{"compound": "fluorinated bixbyite In2O3(111), with 3.4 F per nm²", "system": "ligand transfer F* + Al(CH3)3 → CH3* + AlF(CH3)2, which hands CH3 to a top In atom (originally bonded to 3 O and 3 F), 1.78 nm² cell", "method": "r2SCAN+rVV10", "r(C-In) at the TS, bond formed [Å]": 2.62, "r(Al-F) at the TS, bond formed [Å]": 1.83, "interatomic Al-C distance in the activated complex (bond cleaved by the reaction) [Å]": 2.11, "lower bound on the imaginary frequency of the transition state [cm^-1]": 71}